Compound; System; Functional; Remark; Core-level Ti 2p3/2 binding energy (from the Fermi level, calibrated to one measured line) [eV]
clean TiN(100) slab; "surface Ti atom (bonded to 5 N, and to Cl of the adsorbate; 0.1 Å above the adsorbate-free surface's top heavy atom) beside adsorbed atomic Cl, coverage 0.86 per nm²"; PBEsol ΔSCF on r2SCAN+rVV10 geometries; "its lab check passed, but had no case like this; its calibration, in a metal, may not carry over"; 455.19
clean (001) face of TiSi₂ in the C54 structure; "surface Ti atom (bonded to 8 Si, and to 2 F and W of the adsorbate; 0.2 Å above the adsorbate-free surface's top heavy atom) beside intact adsorbed WF6, coverage 0.64 per nm²"; RPBE ΔSCF on r2SCAN+rVV10 geometries; "its lab check passed, but had no case like this; the thin slab distorts; the surface is metastable, as it has a lower form; its calibration, in a metal, may not carry over; at best metastable, as a reacted form is lower"; 454.36